Computed values

Calculations on a surface Cu atom (bonded to 9 Cu, and to Cl of the adsorbate; 0.1 Å above the adsorbate-free surface's top heavy atom; one of 6 alike) beside the adsorbed product of the step SiH2Cl* → SiH2* + Cl* (earlier: SiH2Cl2 dissociates at its bond to Cl) on clean (111) surface of copper (surface coverage 1.14 nm⁻²) with r2SCAN on r2SCAN+rVV10 geometries (remark: the product may have lower forms) yield a ground-state QTAIM charge of Cu of 0.14 e, a Bader charge of Cu with the core hole (hole charge included) of 0.64 e and a spread of initial-state Cu 2p3/2 binding-energy shifts over like sites (maximum minus minimum) of 0.19 eV.